## MoSn3S6Se2 (C2/m)
DFT-PBEsol results
D(E) averaged from about 0.4 eV below to about 0.4 eV above E<sub>F</sub>: 0.511 states/eV per atom

## BaFe2P4O14 (C2/c)
DD-r2SCANH results
remark: not the ground state
magnetic moment per atom: 0.48 μB/atom